Simulation summary

Crystal, Space group, Case, Method, out-of-plane strain ε⊥ for the (0001) orientation [%]
Mo2Si5C7, R3m, +3% biaxial strain in the (0001) plane, DFT (PBEsol), -1.518
MoW5NbTa, "R3m, #160", under biaxial strain of +1.6% in the (0001) plane, DFT (r2SCAN), -1.338
NbZrHfN3, "P3m1, #156", under biaxial strain of +1% in the (0001) plane, DFT (PBE), -0.898
TaW2N3, R32, +2% biaxial strain in the (0001) plane, DFT (r2SCAN), -1.317
AlGaN2, "P3m1, #156", under biaxial strain of +1.5% in the (0001) plane, DFT (PBEsol), -0.774
Cu3S2Se, P-6m2, -3% biaxial strain in the (0001) plane, DFT (PBEsol), 1.598
GeBiSb3Te7, P3m1, +0.75% biaxial strain in the (0001) plane, r2SCAN+rVV10, -0.854
Sn4S5Se3, P3m1, -1.5% biaxial strain in the (0001) plane, PBE+D3(BJ), 1.176